MS2 run on Au3Mg2 (space group #164), neutral vacancy on the magnesium sublattice, periodic cell with 30 atoms finished: density of states within about 0.4 eV of the Fermi energy = 0.312 states/eV per atom
DFT-LDA run on CuAl3 (space group #164) finished: density of states within about 0.4 eV of the Fermi energy = 0.313 states/eV per atom
DFT-LDA run on SnCuO2 (space group #99), aluminum atom occupying a copper lattice site, 1/8 substitution finished: density of states within about 0.4 eV of the Fermi energy = 0.322 states/eV per atom
DFT-LDA run on ordered SnSi1.5Ge1.5C (space group #8), neutral tin on the germanium site (next to 3 Si), periodic cell with 30 atoms finished: density of states within about 0.4 eV of the Fermi energy = 0.179 states/eV per atom